DFT results

formula & system & theory & remark & result \\
\hline
a 6-layer stack of WSe2 in AbA BcB AbA BcB AbA BcB stacking & sites lettered from the bottom, anions in capitals & rev-vdW-DF2 with spin-orbit coupling & not checked against measurements & VBM weight on layer 6 from the bottom 3 %; E$_C$ − E$_{vac}$,top at 0.56 of the Γ→K path -4.162 eV; layer-projected weight of the conduction band minimum (CBM) on layer 1 from the bottom 6 %; layer-projected weight of the conduction band minimum (CBM) on layer 2 from the bottom 14 %; layer-projected weight of the conduction band minimum (CBM) on layer 3 from the bottom 29 %; layer-projected weight of the conduction band minimum (CBM) on layer 4 from the bottom 23 % \\
AbA-BcB-CaC-AbA-BcB-CaC stacked 6-layer WS$_2$ & atomic planes listed from the bottom, A/B/C for anions and a/b/c for cations & r2SCAN+rVV10 & not checked against measurements & VBM weight on layer 6 from the bottom 14 %; conduction band minimum at K relative to the top vacuum level -4.262 eV; layer-projected weight of the conduction band minimum (CBM) on layer 1 from the bottom 100 %; layer-projected weight of the conduction band minimum (CBM) on layer 2 from the bottom 0.00 %; layer-projected weight of the conduction band minimum (CBM) on layer 3 from the bottom 0.00 %; layer-projected weight of the conduction band minimum (CBM) on layer 4 from the bottom 0.00 % \\
6-layer stack of InSe in AbbA BccB CaaC AbbA BccB CaaC stacking & atomic planes listed from the bottom, A/B/C for anions and a/b/c for cations & r2SCAN+rVV10 & not checked against measurements & VBM weight on layer 6 from the bottom 6 %; Γ-point CB edge position vs. top vacuum level -4.596 eV; layer-projected weight of the conduction band minimum (CBM) on layer 1 from the bottom 9 %; layer-projected weight of the conduction band minimum (CBM) on layer 2 from the bottom 17 %; layer-projected weight of the conduction band minimum (CBM) on layer 3 from the bottom 22 %; layer-projected weight of the conduction band minimum (CBM) on layer 4 from the bottom 23 % \\
8-monolayer-thick MoSe$_2$ film with AbA BcB CaC AbA BcB CaC AbA BcB stacking order & atomic planes listed from the bottom, A/B/C for anions and a/b/c for cations & HSE06 on r2SCAN+rVV10 geometries & not checked against measurements & VBM weight on layer 6 from the bottom 30 %; VBM weight on layer 7 from the bottom 44 %; VBM weight on layer 8 from the bottom 15 %; E$_C$ − E$_{vac}$,top at 0.56 of the Γ→K path -4.170 eV; layer-projected weight of the conduction band minimum (CBM) on layer 1 from the bottom 22 %; layer-projected weight of the conduction band minimum (CBM) on layer 2 from the bottom 38 % \\
7-layer stack of BN in Ab Bc Ca Ab Bc Ca Ab stacking & atomic planes listed from the bottom, A/B/C for anions and a/b/c for cations & HSE06 on r2SCAN+rVV10 geometries & not checked against measurements & VBM weight on layer 6 from the bottom 0.00 %; VBM weight on layer 7 from the bottom 0.00 %; E$_C$(M) − E$_{vac}$,top -0.877 eV; layer-projected weight of the conduction band minimum (CBM) on layer 1 from the bottom 0.00 %; layer-projected weight of the conduction band minimum (CBM) on layer 2 from the bottom 0.00 %; layer-projected weight of the conduction band minimum (CBM) on layer 3 from the bottom 3 % \\
6-layer stack of H-MoTe2 in AbA BcB AbA BcB AbA BcB stacking & atomic planes listed from the bottom, A/B/C for anions and a/b/c for cations & rev-vdW-DF2 with spin-orbit coupling & not checked against measurements & VBM weight on layer 6 from the bottom 29 %; E$_C$ − E$_{vac}$,top at 0.63 of the Γ→K path -4.188 eV; layer-projected weight of the conduction band minimum (CBM) on layer 1 from the bottom 6 %; layer-projected weight of the conduction band minimum (CBM) on layer 2 from the bottom 15 %; layer-projected weight of the conduction band minimum (CBM) on layer 3 from the bottom 29 %; layer-projected weight of the conduction band minimum (CBM) on layer 4 from the bottom 24 % \\